First-principles data

Li5NCl2 (R-3m, no. 166) was studied in rVV10 (remark: doubtful: it includes the strain energy of another functional's geometry), where its formation energy equals -1.29 eV per atom.

V3N (P6322, no. 182) was studied in DFT (LDA), where its formation energy equals -0.89 eV per atom.

Within TM, CrMoSi4C6 (P3m1, no. 156) is found to have a formation energy of 0.05 eV per atom.

MgZn3S4 (Pm) was studied in r2SCAN+D3(BJ)-ATM, where its formation energy equals -1.19 eV per atom.